DFT results

crystal, space group, system, functional, result
Ta, Im-3m, "relaxed [100] tensile loading at a fixed hydrostatic pressure of −2 GPa, stress and strain measured from equilibrium at that pressure", r²SCAN, min. Ta-Ta distance at max. stress (neighbors defined at zero strain) 2.94 Å; maximum Ta-Ta distance at maximum stress among pairs that are neighbors at zero strain 3.86 Å
C36 TaZn2, P63/mmc, -, rev-vdW-DF2, closest Ta–Ta separation 2.956 Å; minimum Ta-Zn distance 2.911 Å; closest Zn–Zn separation 2.415 Å
one Ta atom on free-standing monolayer 1H-TaS2 with O in place of one S of the upper face, -, at the transition state for passing through, rev-vdW-DF2, smallest Ta···Ta distance 2.76 Å; deformation energy of the sheet 7.05 eV